DFT results

When Mg3Hg3S4Se2 [P4mm] is calculated with BEEF-vdW, the electronic density of states near the Fermi level (within about 0.4 eV) is 0.274 states/eV per atom.

We ran HSE06 on La3TlIn [Imm2] and found that its electronic density of states near the Fermi level (within about 0.4 eV) is 0.747 states/eV per atom, its maximum phonon frequency at Γ (simulation cell) is 128.8 cm⁻¹ and its enthalpy of mixing ΔH_mix from the Immm end members La3In2 and La3Tl2 is 1.367 meV per atom.

We ran HSE06 on B2 RhAl and found that its electronic density of states near the Fermi level (within about 0.4 eV) is 0.203 states/eV per atom.

We ran r2SCAN on PtAu [R-3m] and found that its electronic density of states near the Fermi level (within about 0.4 eV) is 0.619 states/eV per atom.

When MgCu4P2 [P42/mnm] is calculated with OFR2, the electronic density of states near the Fermi level (within about 0.4 eV) is 0.159 states/eV per atom.

When Cd6S3Se2Te [C2/m] is calculated with TM, the electronic density of states near the Fermi level (within about 0.4 eV) is 0.143 states/eV per atom.

When Ta2Nb3VN6 [P-6m2] is calculated with PBEsol, the electronic density of states near the Fermi level (within about 0.4 eV) is 0.275 states/eV per atom, the shear modulus (VRH average) is 205.5 GPa, the polycrystalline Young's modulus (Hill) is 514.5 GPa, the C11 is 628.4 GPa, the C12 is 216.2 GPa and the C13 is 189.1 GPa.

When NaLaVO4 [P4/nmm] (uniaxially strained by -0.75% along [001]) is calculated with PBEsol (remark: not the ground state), the electronic density of states near the Fermi level (within about 0.4 eV) is 0.462 states/eV per atom, the spin polarization near the Fermi level is 66.89 %, the max. atomic spin moment ms is 0.557 Bohr magnetons, the ΔE vs. the undeformed cell is 0.177 meV per atom and the axial stress under uniaxial loading (tensile positive) is -0.643 GPa.

We ran PBEsol on Si3C [P3m1] and found that its electronic density of states near the Fermi level (within about 0.4 eV) is 0.226 states/eV per atom.

When NiPt2Au9 [C2/m] is calculated with MS-B86bl, the electronic density of states near the Fermi level (within about 0.4 eV) is 0.547 states/eV per atom.

We ran PBEsol on NbFeIrNi [P2/m] and found that its electronic density of states near the Fermi level (within about 0.4 eV) is 0.662 states/eV per atom, its spin polarization near the Fermi level is -34.87 %, its maximum phonon frequency at Γ (simulation cell) is 262.4 cm⁻¹ and its max. atomic spin moment ms is 1.742 Bohr magnetons.

When ZrMo2S8 [C2/m] is calculated with r2SCAN+D3(BJ), the electronic density of states near the Fermi level (within about 0.4 eV) is 0.175 states/eV per atom.